First-principles data

* La4S2TeSeH4 (space group C2/m): DFT (PBEsol) mean electron mass 0.36 m_e
* Ag1 Al2 Br8 Cu1 (space group C2, monoclinic): BLYP mean electron mass 0.37 m_e
* Ir1 P1 Te1 (space group P2_13, cubic): SOGGA11 mean electron mass 0.53 m_e
* ScInAlN3 (space group P3m1): TPSS mean electron mass 0.53 m_e